Calculated properties

La2Pd4Pt2Ga (C2/m)
functional: DFT (PBEsol)
E_form: -0.85 eV atom⁻¹

Ag2CuPS4 (Aem2)
functional: DFT (PBEsol)
E_form: -0.23 eV atom⁻¹

TiMnSb (P4/nmm)
functional: PET-OMat-S (machine-learned potential)
E_form: -0.34 eV atom⁻¹

NiAgRuCu2Al5 (Cm)
functional: hybrid DFT (HSE06)
E_form: -0.33 eV atom⁻¹

Mg6ZnInGa (P-62c)
functional: hybrid DFT (HSE06)
E_form: -0.10 eV atom⁻¹

SrSc4Zn5 (P4/mmm)
functional: hybrid DFT (HSE06)
remark: doubtful: it includes the strain energy of another functional's geometry
E_form: -0.31 eV atom⁻¹

V4InC2Sb (P-6m2)
functional: r2SCAN+SOC
remark: doubtful: it includes the strain energy of another functional's geometry
E_form: -0.40 eV atom⁻¹

K2HgSnSe4 (I-42m)
functional: MS1
remark: doubtful: it includes the strain energy of another functional's geometry
E_form: -0.78 eV atom⁻¹

KLiZnTe2 (I-4m2)
functional: vdW-DF3-opt2
remark: doubtful: it includes the strain energy of another functional's geometry
E_form: -0.85 eV atom⁻¹

Hf2TiSe4Te2 (C2/m)
functional: r2SCAN+D3(BJ)
E_form: -1.26 eV atom⁻¹

ZrS2IBr (P-1), freestanding sheet, 1 layer thick
functional: PET-OMAD-S+D3(BJ) (machine-learned potential)
E_form: -1.25 eV atom⁻¹

Mn2Al5Ga (Cmmm)
functional: BLYP
remark: doubtful: it includes the strain energy of another functional's geometry
E_form: -0.13 eV atom⁻¹

chromium dinitride (P-6m2)
functional: DFT (r2SCAN)
E_form: -0.33 eV atom⁻¹

Ag2SnSTe2 (Cmc2_1)
functional: DFT (r2SCAN)
E_form: -0.20 eV atom⁻¹

Cu2GaBSeS3 (Cc)
functional: DFT (PBEsol)
E_form: -0.41 eV atom⁻¹

Pb5STe4 (C2/m)
functional: BEEF-vdW
remark: doubtful: it includes the strain energy of another functional's geometry
E_form: -0.44 eV atom⁻¹